Formula, Space group, System, Method, Shortest phosphorus-molybdenum distance [Å], Shortest phosphorus-silicon distance [Å]
cubic Mo3Si, No. 223, "P_i defect, competing low-energy geometry with off-lattice host Mo, P coordination: 5 Mo + 2 Si, d(P–nearest ideal Mo site) = 1.22 Å", r2SCAN, 2.14, 2.39